DFT results

Ru_Al substitution at the Σ5 (210)[001] STGB in Cu3Au-type Al₃Sc, 2.68 solute atoms per nm² by r2SCAN + Landauer transport (remark: this method missed its lab check on pure metals' clean boundaries; may not be converged) -> specific resistance added to the clean boundary's 1.03 fΩ m², specific resistance 2.57 fΩ m², mean electron reflection probability 59.7 %, Landauer conductance per area 0.2322 ×10¹⁵ S/m²
ordered Hf₀.₅Zr₀.₅O₂ (Pc, #7), C–Al complex (C_{O}–Al_{Hf}), an ordered alloy, in its lowest form at each charge by HSE (remark: not checked against measurements) -> transition level above valence band (+3/0) 3.45 eV, pressure coefficient of the transition level's height above the valence band (+3/0) -1 meV/GPa, pressure coefficient of the transition level's depth below the conduction band (+3/0) 12 meV/GPa
tetragonal (P42/nmc) HfO2 with Al on 3.12% of the cation sites and Ta on 3.12% of the cation sites, stress-free, one quasi-random Hf30AlTaO64 cell by HSE (remark: not checked against measurements; the tetragonal cell is distorted, and is tetragonal only on average) -> shortest edge of the pseudocubic cell 5.061 Å, middle edge of the pseudocubic cell 5.091 Å, longest edge of the pseudocubic cell 5.242 Å
Rh(PF₃)₄ + H⁺ dissociation channel of isolated RhH(PF₃)₄⁺ by ωB97M-V//ωB97X-D3(BJ) (remark: not checked against measurements) -> dissociation energy at 0 K 8.41 eV
Si–H bond scission by OH⁻(aq) in the SiGe model cluster Si(GeH₃)F₂–H, 3 further explicit waters, etchant at 1 mol/L, associative path by ωB97M-V/C-PCM//B3LYP-D4 (remark: this method missed its lab check; the change with temperature is unreliable; another path, with a much lower barrier, may be taken instead) -> log10 of the Eyring rate per bond in s⁻¹ (80 °C, 1 mol/L of etchant) 2.2
interstitial H near the interface of orthorhombic Hf0.5Zr0.5O2(100) on amorphous Al2O3, 2.5 Å into the amorphous Al2O3 from interface 2, bonded to 1 O at charge +1, bonded to 2 Al at charge -1 by r²SCAN (remark: one site in one model; a metastable level in HSE06; the same calculation in HSE06 missed its lab check) -> transition level above valence band of orthorhombic Hf0.5Zr0.5O2 (0/-1) 1.07 eV
rock salt MgO, B at the Mg position, charge 0, spin 1/2, about C3v symmetry, nucleus: O with 6 Mg at 2.09 to 2.12 Å, 2.99 Å from the atom with the most spin by DD-PBE0 on HSE06 geometries -> isotropic ¹⁷O hyperfine coupling a -5.95 MHz, axial ¹⁷O hyperfine coupling b (A∥ = a + 2b) -0.35 MHz, quadrupole coupling eQVzz/h of ¹⁷O 0.49 MHz, net spin on the atom (in its Voronoi cell) 0.002 electrons
B3 AlP, C at the Al position, charge +1, no free-carrier scattering by HSE06 (partly with r2SCAN force constants) + T-matrix and Boltzmann transport (remark: the same calculation in r2SCAN missed its lab check on dopants that give free carriers; the defect's scattering is probably a little low) -> threshold defect concentration (lowering the lattice thermal conductivity at 300 K by 10%) 1.1e+19 cm⁻³, threshold defect concentration (lowering the lattice thermal conductivity at 300 K by 50%) 1.9e+20 cm⁻³
β-Si3N4 (P63/m), Mn on Si's site, charge +1, spin 1, about Cs symmetry, nucleus: Mn with 4 N at 1.74 to 1.78 Å, part of the defect and with the most spin by r2SCAN on HSE06 geometries (remark: transition-metal guests' couplings missed their lab check; the orbital term is left out, and may be large) -> isotropic ⁵⁵Mn hyperfine coupling a -65.6 MHz, axial ⁵⁵Mn hyperfine coupling b (A∥ = a + 2b) -28.4 MHz
breaking of the Hf-O bond in a cluster model of HfO₂, Hf(OH)₃-OHf(OH)₃, on reaction with F⁻ in the aqueous phase, no further explicit waters, etchant at 1 mol/L, a path on which the metal first binds the new group by PBE0-D3(BJ)/SMD//B3LYP-D4 (remark: this method missed its lab check; includes the metal's uptake of water; the metal may hold too few waters; with so few waters the separated reactants lie too high, so the etchant seems too reactive; forms with a further bridge, which can be much lower, were left out) -> Gibbs energy of the reactant complex relative to the separated reactants (25 °C) -47.3 kJ/mol, Gibbs energy of the first transition state relative to the separated reactants (Hf-F forms, 25 °C) -31.3 kJ/mol, Gibbs energy of the first intermediate relative to the separated reactants (with the bond whole and a new group other than water on the metal, 25 °C) -101.2 kJ/mol, Gibbs energy of the second transition state relative to the separated reactants (H transfer, 25 °C) -0.5 kJ/mol, Gibbs energy of the second intermediate relative to the separated reactants (with the bond whole and a new group other than water on the metal, 25 °C) -50.7 kJ/mol, Gibbs energy of the third transition state relative to the separated reactants (Hf-O breaks, 25 °C) -3.4 kJ/mol
amorphous SiO₂ surface bearing 4.1 OH groups per nm², reaction O-H* + AlMe2(OiPr) → O-AlMe(OiPr)* + CH4 (AlMe2(OiPr) = isopropoxodimethylaluminium) at a full inhibitor layer of (dimethylamino)trimethylsilane (bound by SiMe3(NMe2) + H* → SiC3H9* + C2H7N; 2.8 per nm²), 1.45 nm² cell, gas at 10 Pa by transition-state theory on r2SCAN+rVV10 (remark: not checked against measurements; one patch of a glass that a learned potential made; the slab has a lower form; with estimated vibrations) -> log10 of the prefactor of the reaction from the adsorbed state in s⁻¹ (250 °C) 9.4, log10 of the rate constant of the reaction from the adsorbed state in s⁻¹ (250 °C) 1.8
rutile GeO₂ (P4₂/mnm, #136), P at an interstitial site, with the pure elements as reservoirs by HSE (remark: a lower state may be missing; not checked against measurements) -> formation energy with Fermi level at valence band top (charge +3) -3.71 eV
gaseous Zn(Me-amd), name: (N,N'-dimethylacetamidinato)zinc by ωB97M-V//ωB97X-D3(BJ) -> Zn 4s share of the orbital emptied by vertical ionization 61 %, N 2p share of the orbital emptied by vertical ionization 17 %, N 2s share of the orbital emptied by vertical ionization 5 %, share of the orbital emptied by vertical ionization that lies outside the free atoms' occupied shells 14 %, root-mean-square radius of the orbital emptied by vertical ionization 1.9 Å
gas-phase dissociation Hf(NMe2)2(OiPr) → Hf(NMe2)2 + OiPr by r2SCAN-D4//ωB97X-D3(BJ) (remark: not checked against measurements) -> bond dissociation energy at 0 K 5.24 eV
gaseous GeMe3(NHtBu) by PBE0-D3(BJ) -> dipole moment 0.57 D, HOMO energy -6.19 eV, calculated HOMO-LUMO gap 5.89 eV, zero-point energy 651.9 kJ/mol, standard entropy at 298 K 493 J/(mol K), harmonic wavenumber of the strongest infrared band 837 cm-1
diffusion of the Co vacancy along the coincidence interface of Si-terminated CoSi2(111) with Si-terminated 3C-SiC(111), matched at 9:13 surface cells, rotated by 13.9°, SiC strained by 1.5% and 1.5% by GGA-PBEsol (remark: the same calculation in r2SCAN missed its lab check; an idealized interface) -> segregation energy from the same defect in bulk CoSi2 (negative if bound) -0.81 eV